{"compound": "SrPdNiSb2", "space_group": "P4/nmm", "system": "neutral Ni vacancy, 30-atom cell, from the pure elements", "method": "rMS-RPBEl", "remark": "doubtful: it includes the strain energy of another functional's geometry", "formation energy [eV]": 0.3}
{"compound": "GaAlB2P4", "space_group": "Pm", "system": "neutral P vacancy (site 2 of 4), 64-atom cell, from the pure elements", "method": "r²SCAN+rVV10", "formation energy [eV]": 4.0}
{"compound": "Zr2Nb2WC5", "space_group": "Cm", "system": "neutral point defect V_C (site 2 of 5), 30-atom supercell, elemental reference states", "method": "DFT (LDA)", "remark": "doubtful: it includes the strain energy of another functional's geometry", "formation energy [eV]": 0.1}
{"compound": "La6SiP2S3", "space_group": "C2/m", "system": "neutral point defect V_S (site 2 of 2), 36-atom supercell, elemental reference states", "method": "DFT-PBEsol", "remark": "doubtful: it relaxed to a cell whose proportions differ from the given one's by over 8%", "formation energy [eV]": 4.9}
{"compound": "Sr4Sb3", "space_group": "I-43d", "system": "neutral point defect V_Sb, strontium-rich, 28 atoms/cell", "method": "LAK", "remark": "doubtful: it includes the strain energy of another functional's geometry", "formation energy [eV]": -2.1}
{"compound": "Zn3Al2Sn3N8", "space_group": "P-4", "system": "neutral point defect V_Sn (site 2 of 2), 32-atom supercell, elemental reference states", "method": "DFT (LDA)", "remark": "doubtful: it includes the strain energy of another functional's geometry", "formation energy [eV]": 7.2}
{"compound": "BaCa3Pd", "space_group": "I4mm", "system": "neutral point defect Ca_Ba, 25-atom supercell, elemental reference states", "method": "optB86b-vdW", "remark": "doubtful: it includes the strain energy of another functional's geometry", "formation energy [eV]": 0.1}
{"compound": "LaIrAl6", "space_group": "P4/mmm", "system": "neutral point defect V_Ir, 32-atom supercell, elemental reference states", "method": "DFT-HSE06", "remark": "doubtful: it includes the strain energy of another functional's geometry", "formation energy [eV]": 3.8}
{"compound": "CaAg2Zn9", "space_group": "C2/m", "system": "neutral point defect V_Zn (site 3 of 3), 36-atom supercell, elemental reference states", "method": "PET-OMat-S (machine-learned potential)", "remark": "doubtful: a label or description may not fit the structure that was computed", "formation energy [eV]": 0.0}
{"compound": "Ca5Cu2In", "space_group": "Fmmm", "system": "neutral point defect V_In, 32-atom supercell, elemental reference states", "method": "DFT-r2SCAN", "formation energy [eV]": 2.0}
{"compound": "Mg2CdTeO6", "space_group": "R3", "system": "neutral point defect V_Mg (site 2 of 2), 40-atom supercell, elemental reference states", "method": "DFT-HSE06", "remark": "doubtful: it includes the strain energy of another functional's geometry", "formation energy [eV]": 10.7}
{"compound": "TiPt3Se8", "space_group": "P-3m1", "system": "neutral Ti-on-Pt antisite (site 1 of 2), 36-atom cell, from the pure elements", "method": "HSE06+D3(BJ)", "remark": "doubtful: it includes the strain energy of another functional's geometry", "formation energy [eV]": -1.8}
{"compound": "Fe2NiGa", "space_group": "F-43m", "system": "neutral point defect Fe_Ga, 32-atom supercell, elemental reference states", "method": "DFT-PBEsol", "formation energy [eV]": 0.9}
{"compound": "Zn3Al2Zr3N8", "space_group": "Cm", "system": "neutral point defect Al_Zr (site 1 of 2), 32-atom supercell, elemental reference states", "method": "DFT-PBEsol", "formation energy [eV]": 1.8}
{"compound": "SrBi2O6", "space_group": "P6_3/mcm", "system": "neutral point defect Li_i, 36-atom supercell, elemental reference states", "method": "DFT-HSE06", "remark": "doubtful: it includes the strain energy of another functional's geometry", "formation energy [eV]": -2.3}
{"compound": "Hf4SnSe10", "space_group": "C2/m", "system": "neutral point defect Sn_i, 30-atom supercell, elemental reference states", "method": "rev-vdW-DF2", "remark": "doubtful: it includes the strain energy of another functional's geometry", "formation energy [eV]": 0.2}
{"compound": "MgGa5", "space_group": "C2/m", "system": "neutral B interstitial, 36-atom cell, Mg-rich", "method": "N12", "remark": "doubtful: it includes the strain energy of another functional's geometry", "formation energy [eV]": 1.5}
{"compound": "Sr2Au4InGa3", "space_group": "P-4m2", "system": "neutral point defect Au_i, 30-atom supercell, elemental reference states", "method": "DFT-HSE06", "remark": "doubtful: it includes the strain energy of another functional's geometry", "formation energy [eV]": 0.9}
{"compound": "CuAl7", "space_group": "P1", "system": "neutral point defect V_Cu, copper-rich, 32 atoms/cell", "method": "DFT-r2SCAN", "formation energy [eV]": 0.9}
{"compound": "ZrSn3S7Se", "space_group": "Pm", "system": "neutral S vacancy (site 6 of 7), 36-atom cell, from the pure elements", "method": "rVV10", "formation energy [eV]": 1.4}
{"compound": "Ti3Al7", "space_group": "P-1", "system": "neutral point defect Al_Ti (next to 10 Al and 2 Ti), aluminum-rich, 30 atoms/cell", "method": "DFT (LDA)", "remark": "doubtful: it includes the strain energy of another functional's geometry", "formation energy [eV]": 0.0}
{"compound": "TiHfCN", "space_group": "Pmm2", "system": "neutral point defect Ti_Hf (next to 2 C and 4 N), 32-atom supercell, elemental reference states", "method": "TM", "remark": "doubtful: it includes the strain energy of another functional's geometry", "formation energy [eV]": 0.4}
{"compound": "HfNbPtS6", "space_group": "P3m1", "system": "neutral point defect V_S (site 3 of 6), 36-atom supercell, elemental reference states", "method": "PET-OMat-S (machine-learned potential)", "remark": "doubtful: it includes the strain energy of another functional's geometry", "formation energy [eV]": 1.9}
{"compound": "Pt3SSe2Te3", "space_group": "Cm", "system": "neutral Se-on-Te antisite (site 1 of 3), 27-atom cell, from the pure elements", "method": "PET-OMAD-S (machine-learned potential)", "remark": "doubtful: it includes the strain energy of another functional's geometry", "formation energy [eV]": 0.0}
{"compound": "HfSbTe", "space_group": "C2/m", "system": "neutral point defect V_Sb, 30-atom supercell, elemental reference states", "method": "DFT-HSE06", "remark": "doubtful: it includes the strain energy of another functional's geometry", "formation energy [eV]": 1.6}
{"compound": "Pb6SnS7", "space_group": "Immm", "system": "neutral Pb vacancy (site 3 of 3), 28-atom cell, from the pure elements", "method": "DFT (LDA)", "formation energy [eV]": 1.9}
{"compound": "NbV2", "space_group": "Fd-3m", "system": "neutral point defect H_i, niobium-rich, 24 atoms/cell", "method": "rev-vdW-DF2", "remark": "doubtful: it includes the strain energy of another functional's geometry", "formation energy [eV]": -0.6}
{"compound": "Sr3HfAl2O9", "space_group": "P-3m1", "system": "neutral point defect V_Sr (site 1 of 2), 45-atom supercell, elemental reference states", "method": "DFT-PBEsol", "formation energy [eV]": 9.3}
{"compound": "Cd4HfSnO8", "space_group": "P2/m", "system": "neutral point defect V_O (next to 4 Cd and 1 Sn), 28-atom supercell, elemental reference states", "method": "DFT-HSE06", "remark": "doubtful: it includes the strain energy of another functional's geometry", "formation energy [eV]": 3.7}
{"compound": "NbCr", "space_group": "Pm-3m", "system": "neutral point defect Cr_Nb, chromium-rich, 32 atoms/cell", "method": "DFT-r2SCAN", "formation energy [eV]": 1.1}
{"compound": "Hf2ZrSnSe8", "space_group": "P2/m", "system": "neutral point defect V_Se (site 4 of 4), 24-atom supercell, elemental reference states", "method": "MACE-MPA-0 (machine-learned potential)", "remark": "doubtful: it includes the strain energy of another functional's geometry", "formation energy [eV]": 3.0}
{"compound": "Sc2InAlN4", "space_group": "Cmmm", "system": "neutral point defect V_N (next to 2 Al, 2 In and 2 Sc), 48-atom supercell, elemental reference states", "method": "DFT-PBEsol", "formation energy [eV]": 2.2}